Relaxed structures from a DFT study of the recoil ejection of F from the surface of fluorinated bixbyite In2O3(111), with 10.1 F per nm²

They can include metastable forms, forms that only their symmetry keeps from distorting, and reference structures, such as a clean host or a free molecule. Many lattices were held, and may come from another functional. Learned potentials proposed many of the starting structures, and made any amorphous part.

A slab (18 F, 48 In and 63 O atoms), relaxed in r2SCAN with the first 40 atoms held:
129
Lattice="14.3236 0 0 -7.1618 12.4046 0 0 0 22.9" pbc="T T F"
O -0.072 6.263 2
O 1.769 9.211 2
O -1.705 9.331 2
O 3.417 6.011 2.369
O -3.668 6.436 2.37
O 0.243 12.359 2.369
O 10.505 0.03 2.508
O 8.788 2.981 2.468
O 1.933 3.287 2.507
O 5.347 3.3 2.468
O 7.343 6.12 2.468
O 9.039 9.083 2.508
In -0.003 8.268 2.784
In 6.966 1.944 2.857
In 9.152 5.06 2.857
In 5.36 5.396 2.857
In -1.804 5.543 2.966
In 3.259 8.071 2.965
In -1.462 11.191 2.966
In 10.611 2.016 3.104
In 3.6 2.203 3.105
In 1.517 5.307 3.093
In 7.267 8.181 3.105
In -3.327 8.433 3.094
In 1.802 11.065 3.093
In 0.326 2.225 3.333
In -5.4 11.005 3.333
In 5.067 11.575 3.333
O 1.904 0.682 3.372
O 12.776 1.308 3.37
O 6.798 10.41 3.373
O 5.116 0.781 3.595
O 11.085 4.04 3.595
O 5.277 7.579 3.595
O -0.346 4.232 3.854
O 3.665 9.989 3.854
O -3.326 10.585 3.854
O 1.596 7.308 4.069
O -1.633 7.364 4.07
O 0.03 10.133 4.07
O 7.244 2.191 4.935
O 5.431 5.051 4.949
O 8.797 5.146 4.939
O 10.557 1.812 5.228
O 3.438 2.37 5.228
O 7.461 8.168 5.253
O 1.901 4.915 5.386
O -3.931 8.284 5.385
O 1.98 11.611 5.377
O 0.313 1.998 5.52
O -5.605 11.153 5.505
O 5.315 11.672 5.482
In 5.363 1.278 5.75
In 12.585 1.341 5.811
In 10.513 4.029 5.78
In 5.609 7.084 5.828
In 2.057 0.85 5.897
In 6.875 10.192 5.863
In 7.158 4.071 5.973
In 0.006 4.19 6.01
In -3.58 10.287 5.994
In 3.561 10.321 5.997
In 8.742 1.151 6.142
In 1.763 6.998 6.133
In -2.069 7.382 6.135
In 3.769 4.294 6.153
In 8.922 6.934 6.184
In 0.253 10.482 6.159
O -3.222 12.323 6.531
O -1.939 3.398 6.586
O -0.283 6.329 6.625
O 5.188 9.047 6.559
O -1.581 9.47 6.603
O 6.849 0.108 6.717
O 10.79 5.912 6.801
O 3.797 6.476 6.779
O 1.818 9.056 6.763
O 5.467 3.086 6.928
O 8.915 3.224 6.985
O 7.083 5.882 7.02
O 12.797 0.937 7.927
O 1.84 0.873 8.039
O 7.199 10.462 7.996
O 3.731 10.783 8.09
O 9.091 0.816 8.22
O 0.167 4.06 8.19
O 3.271 4.162 8.244
O 8.82 7.528 8.244
O -3.814 10.158 8.181
F 1.687 6.513 8.36
O -2.033 7.453 8.55
O 0.171 10.57 8.581
In -1.577 2.951 8.729
F 5.798 7.377 8.656
In -3.608 12.235 8.743
In -0.365 6.175 8.843
In -1.691 9.469 8.788
In 5.341 9.491 8.806
In 0.131 0.026 8.88
In 7.146 0.216 8.928
In 4.916 3.066 8.998
In 3.769 6.386 8.977
In 10.525 6.443 9.011
In 1.998 9.57 8.975
In 10.925 0.174 9.146
O 5.221 1.035 9.116
In 9.136 2.889 9.124
F 7.035 3.515 9.094
In 7.401 5.918 9.135
In 8.786 9.367 9.23
F -2.168 4.948 9.419
O 9.253 4.927 9.479
O 3.599 8.403 9.513
In 1.691 3.747 9.624
F 0.248 8.192 9.62
O 11.055 2.204 9.68
F 5.342 5.105 9.709
F 0.119 2.054 9.991
F 5.581 11.677 10.033
F -2.176 11.009 10.081
F -5.401 11.443 10.053
F 6.939 9.278 10.247
F 3.169 2.467 10.339
F -4.037 8.252 10.323
F 2.417 11.277 10.304
F 7.93 1.529 10.409
F 0.274 5.11 10.553
F 2.825 5.341 10.56
F 7.448 6.695 10.946
